First-principles data

* Al2O4Pb [No. 40], (100) surface plane, against: CdTe: band alignment (HSE06, as a correction to r²SCAN+rVV10) barrier for electrons from CdTe by HSE06 at the most stable face 2.3 eV, barrier for holes from CdTe by HSE06 at the most stable face 1.06 eV, limiting barrier from CdTe by HSE06 1.06 eV